{"formula": "GaSnO3Cl", "sg": "R-3", "xc": "r2SCAN+rVV10", "me* [m_e]": 0.47}
{"formula": "CdTaAsO6", "sg": "P312", "xc": "r2SCAN+rVV10", "me* [m_e]": 0.43}
{"formula": "PbYCuS3", "sg": "Pnma", "xc": "r2SCAN+rVV10", "me* [m_e]": 0.77}
{"formula": "PbAl2O4", "sg": "Ama2", "xc": "DFT-r2SCAN", "me* [m_e]": 1.03}
{"formula": "LiBiMgCl6", "sg": "R3", "xc": "r2SCAN+rVV10", "me* [m_e]": 1.39}
{"formula": "YInF6", "sg": "P21/m", "xc": "r2SCAN+rVV10", "me* [m_e]": 0.60}
{"formula": "LiBiCdCl6", "sg": "P312", "xc": "r2SCAN+rVV10", "me* [m_e]": 0.56}
{"formula": "HgZn2F6", "sg": "Pnma", "xc": "r2SCAN+rVV10", "me* [m_e]": 0.46}
{"formula": "Hg2CdF6", "sg": "I4/mmm", "xc": "r2SCAN+rVV10", "me* [m_e]": 0.36}
{"formula": "BiAlTeO6", "sg": "P312", "xc": "r2SCAN+D4", "me* [m_e]": 0.71}
{"formula": "Cd(BF4)I", "sg": "C2", "xc": "DFT-r2SCAN", "me* [m_e]": 0.54}
{"formula": "PbHg(BO3)2", "sg": "R-3", "xc": "r2SCAN+rVV10", "me* [m_e]": 0.38}
{"formula": "cristobalite-type BAsO4", "sg": "I-4", "xc": "r2SCAN+rVV10", "me* [m_e]": 0.65}
{"formula": "tetragonal BiOI", "sg": "P4/nmm", "xc": "DFT-r2SCAN", "me* [m_e]": 0.32}
{"formula": "PbInF7", "sg": "P21", "xc": "r2SCAN+rVV10", "me* [m_e]": 0.49}
{"formula": "CdCl2", "sg": "C2/m", "xc": "r2SCAN+D4", "me* [m_e]": 0.39}